Computed values

formula  case  theory  remark  result
zircon-type ZrSiO4  neutral O monovacancy (VO), neutral charge state  RPA+ on HSE06's orbitals  this method missed its lab check  formation energy (against half a free O2 molecule) 6.16 eV
cubic magnesium phosphide  C-on-P substitution (CP), Wyckoff 8a (0, 0, 0), at the chemical potential limit that most favors the defect  r2SCAN with HSE06 band edges  further charges may be stable  formation energy with Fermi level at valence band top (charge 0) 2.20 eV; formation energy with Fermi level at valence band top (charge -1) 2.74 eV